a-InGaZnO$_{4}$, O atom (bonded to 3 In and 1 Zn; 3.20 Å from the defect) at an O vacancy holding one H (charge -1; as H on metal; the missing O was bonded to 2 In, 1 Ga and 1 Zn; nearest metals In at 1.6 Å, In at 2.0 Å, Zn at 2.2 Å, Ga at 3.3 Å and Ga at 3.4 Å) by r2SCAN (remark: not checked against measurements; a learned potential made the glass; metals trap two of the electrons, and in HSE06 such forms are almost never as stable as charge +1; without the cell's charged background, about 0.2 eV higher per unit of positive charge; with the core hole its sign may differ) -> initial-state contribution to the O 1s binding energy shift from the average over O atoms in the defect-free film -0.49 eV, O 1s binding energy shift without final-state effects, relative to the same atom in the absence of the defect -0.17 eV
amorphous oxide with a metal composition of In:Ga:Zn = 2:1:2, O atom (bonded to 1 In, 1 Ga and 1 Zn; to 2 In, 1 Ga and 1 Zn without the defect; 2.32 Å from the defect) at an O vacancy (charge 0; the missing O was bonded to 1 In and 2 Ga; nearest metals Ga at 1.2 Å, In at 1.9 Å, Ga at 2.1 Å, Ga at 3.3 Å and Zn at 3.4 Å) by r2SCAN (remark: not checked against measurements; a learned potential made the glass; it may ionize in a larger cell; with the core hole its sign may differ) -> initial-state contribution to the O 1s binding energy shift from the average over O atoms in the defect-free film -0.16 eV, O 1s binding energy shift without final-state effects, relative to the same atom in the absence of the defect 0.00 eV
amorphous In-Ga-Zn oxide (In:Ga:Zn = 3:1:1), O atom (bonded to 3 In and 1 Zn; 2.86 Å from the defect) at an O vacancy (charge +2; the missing O was bonded to 3 In and 1 Ga; nearest metals Ga at 2.1 Å, In at 2.5 Å, In at 2.5 Å, In at 2.7 Å and In at 3.3 Å) by r2SCAN (remark: not checked against measurements; a learned potential made the glass; without the cell's charged background, about 0.2 eV higher per unit of positive charge; with the core hole its sign may differ) -> initial-state contribution to the O 1s binding energy shift from the average over O atoms in the defect-free film 0.32 eV, O 1s binding energy shift without final-state effects, relative to the same atom in the absence of the defect 0.30 eV
amorphous oxide with a metal composition of In:Ga:Zn = 1:2:1, O atom (bonded to 3 Ga; 3.68 Å from the defect) at an O vacancy holding one H (charge -1; as H on metal; the missing O was bonded to 1 In, 2 Ga and 1 Zn; nearest metals Ga at 1.8 Å, In at 2.0 Å, In at 2.2 Å, Zn at 2.5 Å and In at 3.2 Å) by r2SCAN (remark: not checked against measurements; a learned potential made the glass; the structure isn't a minimum in HSE06; metals trap two of the electrons, and in HSE06 such forms are almost never as stable as charge +1; without the cell's charged background, about 0.2 eV higher per unit of positive charge; with the core hole its sign may differ) -> initial-state contribution to the O 1s binding energy shift from the average over O atoms in the defect-free film -0.32 eV, O 1s binding energy shift without final-state effects, relative to the same atom in the absence of the defect -0.33 eV
amorphous In-Ga oxide (In:Ga = 1:5), O atom (bonded to 1 In and 2 Ga; 3.48 Å from the defect) at an O vacancy holding one H (charge -1; as H on metal; the missing O was bonded to 3 Ga; nearest metals Ga at 1.9 Å, Ga at 2.0 Å, Ga at 2.6 Å, Ga at 3.2 Å and Ga at 3.4 Å) by r2SCAN (remark: not checked against measurements; a learned potential made the glass; metals trap two of the electrons, and in HSE06 such forms are almost never as stable as charge +1; without the cell's charged background, about 0.2 eV higher per unit of positive charge; with the core hole its sign may differ) -> initial-state contribution to the O 1s binding energy shift from the average over O atoms in the defect-free film 0.03 eV, O 1s binding energy shift without final-state effects, relative to the same atom in the absence of the defect -0.55 eV
amorphous oxide with a metal composition of In:Ga:Zn = 4:2:3, O atom (neighbours In at 2.09 Å (which has 5 O), In at 2.12 Å (5 O), In at 2.20 Å (6 O); H at 2.30 Å; 2.3 Å from the defect) at interstitial H (charge -1; as H on metal; nearest metals Zn at 1.6 Å, In at 1.9 Å, In at 2.4 Å, In at 3.1 Å and In at 3.2 Å) by r2SCAN (remark: not checked against measurements; a learned potential made the glass; usually not the lowest form at this charge; includes a lasting rearrangement of the glass; without the cell's charged background, about 0.2 eV higher per unit of positive charge; with the core hole its sign may differ) -> initial-state contribution to the O 1s binding energy shift from the average over O atoms in the defect-free film -0.53 eV, O 1s binding energy shift without final-state effects, relative to the same atom in the absence of the defect -0.61 eV
amorphous In-Ga-Zn oxide (In:Ga:Zn = 10:1:1), O atom (bonded to 4 In; 2.82 Å from the defect) at interstitial H (charge +1; as a hydroxyl; nearest metals Zn at 2.4 Å, In at 2.6 Å, Ga at 2.6 Å, In at 2.7 Å and In at 2.8 Å) by r2SCAN (remark: not checked against measurements; a learned potential made the glass; without the cell's charged background, about 0.2 eV higher per unit of positive charge; with the core hole its sign may differ) -> initial-state contribution to the O 1s binding energy shift from the average over O atoms in the defect-free film 0.30 eV, O 1s binding energy shift without final-state effects, relative to the same atom in the absence of the defect 0.04 eV
amorphous Ga-Zn oxide (Ga:Zn = 5:1), O atom (bonded to 3 Ga; 2.80 Å from the defect) at an O vacancy holding two H (charge +2; as one H on metal and a hydroxyl; the missing O was bonded to 2 Ga and 2 Zn; nearest metals Ga at 1.8 Å, Zn at 2.2 Å, Ga at 2.3 Å, Zn at 2.5 Å and Ga at 3.2 Å) by r2SCAN (remark: not checked against measurements; a learned potential made the glass; without the cell's charged background, about 0.2 eV higher per unit of positive charge; with the core hole its sign may differ) -> initial-state contribution to the O 1s binding energy shift from the average over O atoms in the defect-free film 0.38 eV, O 1s binding energy shift without final-state effects, relative to the same atom in the absence of the defect 0.38 eV